Computed values

r2SCAN+rVV10//rev-vdW-DF2 run on decomposition of adsorbed SiClCH3 to adsorbed SiCH3 and adsorbed Cl on silicon-terminated TiSi(210) (indexed with b < c < a) (remark: the same calculation in rev-vdW-DF2 missed its lab check) finished: E_a from the adsorbed reactant = 0.27 eV
r2SCAN+rVV10//rev-vdW-DF2 run on *CH2CCHC → *CHCCHC + *H on the Al/Ir-terminated IrAl(110) facet (remark: not checked against measurements) finished: reaction energy relative to isolated adsorbed species, without coadsorbate interactions = -0.37 eV
r²SCAN run on an O vacancy near the interface of Hf0.5Zr0.5O2/SiO2 on Si(001), 1.8 Å into the amorphous Hf0.5Zr0.5O2 from interface 3, the second interface of SiO2 with Hf0.5Zr0.5O2, at a site bonded to 1 Hf + 1 Si, Fermi level at the VBM of Si, against O2 molecules (remark: one site in one model; not converged with the cell's size; not checked against measurements) finished: defect formation energy in charge state +1 = 7.54 eV
scalar-relativistic r2SCAN run on isolated neutral Sr–Re atom pair, lowest-energy state found, separate α and β spatial orbitals finished: number of spin-up minus spin-down electrons with the atoms 0.35 Å apart = 3, number of spin-up minus spin-down electrons with the atoms 0.4 Å apart = 1, number of spin-up minus spin-down electrons with the atoms 0.45 Å apart = 1, number of spin-up minus spin-down electrons with the atoms 0.5 Å apart = 1, number of spin-up minus spin-down electrons with the atoms 0.6 Å apart = 1, number of spin-up minus spin-down electrons with the atoms 0.7 Å apart = 1